Calculated properties

Crystal & Symmetry & Functional & Remark & Highest optical phonon frequency at Γ [cm-1] \\
\hline
trigonal silver thioaluminate & P3m1, no. 156 & PBEsol & without LO-TO splitting & 445 \\